Q: What does r2SCAN on HSE06 geometries give for Y incorporated on the Ge sublattice complexed with Y incorporated on the Ge sublattice in quartz-type GeO<sub>2</sub> (charge -1, spin 1/2, about C1 symmetry, nucleus: O with 2 Ge at 1.77 to 1.93 Å and 1 Y at 2.37 Å, part of the defect, 2.42 Å from the atom with the most spin) (remark: this charge is never the stable one; in a test radical the isotropic part was over 25% off the all-electron value)?
A: The ¹⁷O A<sub>iso</sub> is -10.1 MHz and the A<sub>dip</sub>(¹⁷O) (A∥ = A<sub>iso</sub> + 2A_dip) is -11.4 MHz.

Task: estimate the r2SCAN meta-GGA result for a native N interstitial complexed with B incorporated on the Ga sublattice in GaN (gallium nitride) (charge -1, Cs symmetry, local vibrational mode: the 2nd highest of 10, shared by the defect's N and B).
Answer: proportion of the vibrational mode's kinetic energy localised on the nitrogen of the defect 0.35, mode kinetic energy fraction on N at 1.48 Å from the defect's N 0.30, proportion of the vibrational mode's kinetic energy localised on the boron of the defect 0.21, fraction of the mode's kinetic energy on one N atom 1.65 Å from the defect B atom 0.09 and vibration angle of the defect's N atom with respect to the c-axis 7 deg

Q: What does r2SCAN meta-GGA give for P substituting for Si at the coincidence interface of C54 TiSi2(001) with Ta-terminated WC-type TaN(0001) (one solute atom per 1.38 nm², matched at 7:19 surface cells, rotated by 4.2°, TaN strained by -1.2% and -1.8%, with a the shortest axis and c the longest) (remark: not checked against measurements; an idealized interface, with no sites tried inside the TaN; the host has moments that may be an artifact; the conductor would break within itself first)?
A: The surface segregation energy from a substitutional site in bulk TiSi<sub>2</sub> to the TaN fracture surface (negative if favorable) is -1.59 eV.

Task: estimate the r2SCAN ΔSCF on r2SCAN+rVV10 geometries result for a C atom (in C5HF6O2; bonded to 3 F and C; C-F 1.33 to 1.34 Å, C-C 1.54 Å) of reacted hexafluoroacetylacetone (enol) (split into C5HF6O2 (on Hf) and H (on O)) on fluorinated monoclinic HfO2(001), with 7.6 bridging F per nm² (coverage 0.95 per nm²) (remark: its lab check passed, but had no case like this; one of several forms of this termination; the surface is metastable, as it has a lower form; other products may be lower).
Answer: C 1s BE (vs. E<sub>vac</sub> of the adsorbate-free surface, one-point calibration to experiment) 298.02 eV

Q: What does rev-vdW-DF2 give for the band of the bend of CH bonded to two C (the 5th highest in wavenumber of 9 such; 2 modes per cell) at the reacting site after the step N-H* + SiPh(OMe)3 → N-SiPh(OMe)2* + MeOH on β-phase Si<sub>3</sub>N<sub>4</sub> (0001) surface with areal densities of 6.0 NH<sub>2</sub>/nm² and 6.0 NH/nm² (computational cell 1.5 nm² in area) (remark: not checked against measurements; the product may have lower forms)?
A: The infrared intensity I<sub>⊥</sub> (per cell, field perpendicular to the surface plane) is 0.2 km/mol.

Q: What does r2SCAN+rVV10 on rev-vdW-DF2 geometries give for an ordered monolayer of the sulfonic acid C4H10O3S (R-SO3H → RSO3* + ½ H2, R = butyl) on bare (110) surface of RuAl (coverage 3.99 molecules nm⁻², 1 per surface cell) (remark: this kind of calculation missed its lab check; r2SCAN+rVV10's magnetism here may be an artefact; such changes were mostly too negative)?
A: The work function change upon coating is -0.58 eV.

Q: What does HSE06-D3(BJ)//r2SCAN+rVV10 give for the etch step *Cu + *OH + HCl(g) → *Cu-Cl + H2O(g) (HCl turning OH into H2O; once the site has reacted with 1 HCl) on bare Cu<sub>2</sub>O(111) slab (simulation box with 1.24 nm² in-plane area) (remark: other bonds change too; the saddle covers only a later part of the step; the surface is metastable, as it has a lower form)?
A: The calculated gap between the highest occupied and lowest unoccupied levels of the thin slab at the TS, including surface states is 2.00 eV.

Q: What does r2SCAN meta-GGA give for interstitial Cd diffusion in hexagonal TaSi<sub>2</sub> (tantalum silicide) (space group P6<sub>2</sub>22)?
A: The local magnetic moment on Cd in the most stable configuration is 0 μB, the ground-state relaxation volume is 26.3 Å^3, the nearest cadmium-silicon separation in the lowest-energy state is 2.52 Å and the nearest cadmium-tantalum separation in the lowest-energy state is 2.72 Å.

Task: estimate the r2SCAN meta-GGA result for Ga on Hf's site next to a vacancy of O in HfZrO4 (space group Pc) (on the O site with 2 Hf + 1 Zr neighbours at a mean 2.11 Å, net spin 0 μB at charge +1 and 1 μB at charge 0, in a metastable form at charge +1) (remark: one charge is never the lowest (negative U); such energies were too low in their lab check).
Answer: vertical transition energy for radiative electron capture, initial charge state +1 0.15 eV and vertical optical ionization energy, electron to the conduction band, initial charge state 0 2.59 eV

Task: estimate the r2SCAN meta-GGA result for an O atom (bonded to 2 In and 1 Ga at 1.90 to 2.17 Å) in a-In–Ga–Zn–O with cation ratio In:Ga:Zn = 10:1:1 (sample 7, generated by quenching, no defect introduced) (remark: such values missed their lab check; a learned potential made the glass).
Answer: oxygen-17 quadrupolar coupling C_Q 4.93 MHz and quadrupole asymmetry parameter η 0.56

Task: estimate the RPBE result for diffusive transport of silicon in the bulk of iridium (remark: the same calculation in r2SCAN missed its lab check).
Answer: ΔE<sub>sub</sub> of Si relative to the most stable Si state there 0.00 eV and E(Si_Ir + V_Ir pair) − E(most stable Si state there) 1.41 eV

Q: What does HSE06 hybrid DFT give for a V_O–NH complex near the o-HfO<sub>2</sub>(100)/a-SiO<sub>2</sub> interface (in orthorhombic HfO<sub>2</sub>, 0.7 Å from interface 1) (remark: one site in one model; the passivant doesn't stay bonded at the defect; its depth differs with its charge)?
A: The total spin magnetisation in charge state +3 is 1 μB and the largest atomic Hirshfeld spin population, on N, charge state +3 is 0.62 μB.

Task: estimate the r2SCAN meta-GGA result for a Zn atom (bonded to 4 O; 2.96 Å from the defect) at an O vacancy (charge +2; the missing O was bonded to 2 Ga and 1 Zn; nearest metals Ga at 1.6 Å, Ga at 2.0 Å, Zn at 2.0 Å, Zn at 3.0 Å and Zn at 3.4 Å) in amorphous gallium-zinc oxide (1:1 Ga:Zn) (remark: not checked against measurements; a learned potential made the glass; includes a lasting rearrangement of the glass; without the cell's charged background, about 0.2 eV higher per unit of positive charge; with the core hole its sign may differ).
Answer: Zn 1s binding energy shift without final-state effects, relative to the Zn average in the defect-free film -0.28 eV and initial-state chemical shift of the Zn 1s XPS binding energy from the same atom's defect-free value -0.30 eV

Task: estimate the HSE06 hybrid DFT result for an As dangling bond (backed by two Ga and one Al) with S in place of the As near the interface of Al2O3 on As-terminated GaAs(001) (site in GaAs, distance to interface 2 = 1.0 Å, lower (001) face with As termination, next to Al<sub>2</sub>O<sub>3</sub>) (remark: one site in one model; the carrier is trapped on other atoms nearby; this method missed its lab check).
Answer: energy of the +2/+1 transition level relative to the valence-band edge of GaAs 0.11 eV

Q: What does HSE06 on r2SCAN geometries give for an O atom (bonded to 1 In and 2 Zn; 3.42 Å from the defect) at interstitial H (charge +1; as a hydroxyl; nearest metals In at 2.6 Å, In at 2.6 Å, In at 2.8 Å, Zn at 2.9 Å and Zn at 3.1 Å) in amorphous indium-zinc oxide (1:1 In:Zn) (remark: such values missed their lab check; a learned potential made the glass)?
A: The oxygen-17 quadrupolar coupling C_Q is 5.03 MHz.

Task: estimate the optB88-vdW//rev-vdW-DF2 result for the I-covered (3.3 atoms/nm²), Al/Co-terminated CoAl(110) surface with one N adatom added (slab area 0.91 × 10⁻¹⁴ cm² per cell) (remark: the same calculation in rev-vdW-DF2 missed its lab check on clean surfaces).
Answer: ΔE<sub>form</sub> (ref. NH<sub>3</sub>(g) and H<sub>2</sub>(g)) 0.17 eV and shift in adsorption energy vs. the clean surface (positive if weaker) 0.16 eV